DFT results

| crystal | case | functional | remark | result |
|---|---|---|---|---|
| a-Si3N4 with NH2 and NH surface densities of 4.3 and 4.3 nm⁻² | those unreacted N-H bonds that were held in place (6 per cell) around the step N-H* + SiMe3(NMe2) → N-SiMe3* + HNMe2, cell covering 1.2 square nanometres | finite-field PBEsol | not checked against measurements; one small patch, and a learned potential made the glass; each bond is taken as a local mode | total stretching-mode intensity I_IR before the reaction step (surface-normal field) 95 km/mol |
| hydroxylated α-Al2O3(0001) (15.3 bridging OH/nm²) | those unreacted O-H bonds that were held in place (16 per cell) around the step O-H* + RuCp2 → O-Ru(C5H5)* + CpH, cell covering 1.4 square nanometres | finite-field PBEsol | not checked against measurements; the product may have lower forms; each bond is taken as a local mode | sum of the infrared intensities of their stretching vibrations after the step, for light polarized along the surface normal 85 km/mol |
| amorphous SiO2 surface with 4.1 OH groups per nm² | those unreacted O-H bonds that were held in place (2 per cell) around the step O-H* + O-Hf(C5H5)(NMe2)2* → (O)2Hf(C5H5)(NMe2)* + HNMe2 (earlier: HfCp(NMe2)3 binds at O-H and loses NMe2 as HNMe2), cell covering 1.5 square nanometres | finite-field PBEsol | not checked against measurements; one small patch, and a learned potential made the glass; each bond is taken as a local mode | total stretching-mode intensity I_IR before the reaction step (surface-normal field) 15 km/mol |
| otherwise hydrogen-terminated Si(110) surface | those unreacted Si-H bonds that were held in place (9 per cell) around the step SiH3CH3(g) → SiH2CH3* + H* (at two bonded surface atoms (bare Ge and bare Ge)), cell covering 1.3 square nanometres | finite-field PBEsol | not checked against measurements; each bond is taken as a local mode | total stretching-mode intensity I_IR before the reaction step (surface-normal field) 65 km/mol |
| hydrogen-terminated germanium (111) with one hydrogen atom on every surface atom | those unreacted Ge-H bonds that were held in place (4 per cell) around the step Ge-H* + MoO2Cl2 → Ge-MoO2Cl* + HCl, cell covering 1.2 square nanometres | finite-field PBEsol | not checked against measurements; each bond is taken as a local mode | total stretching-mode intensity I_IR before the reaction step (surface-normal field) 95 km/mol |
| hydroxylated (-111) face of monoclinic-phase HfO2 with singly coordinated OH at 2.3 nm⁻² and bridging OH at 2.3 nm⁻² | those unreacted O-H bonds that were held in place (3 per cell) around the step O-H* + MoF6 → O-MoF5* + HF, cell covering 1.3 square nanometres | finite-field PBEsol | not checked against measurements; other bonds also changed, which the equation doesn't show; each bond is taken as a local mode | total stretching-mode intensity I_IR before the reaction step (surface-normal field) 62 km/mol |
| amorphous InGaZnO4 with 6.9 OH per nm² | those unreacted O-H bonds that were held in place (2 per cell) around the step O-HfCl3* + H2O → O-HfCl2(OH)* + HCl (earlier: HfCl4 binds at O-H and loses Cl as HCl), 1.2 nm² cell | finite-field PBEsol | not checked against measurements; one small patch, and a learned potential made the glass; other bonds also changed, which the equation doesn't show; the product may have lower forms; each bond is taken as a local mode | sum of the infrared intensities of their stretching vibrations after the step, for light polarized along the surface normal 25 km/mol |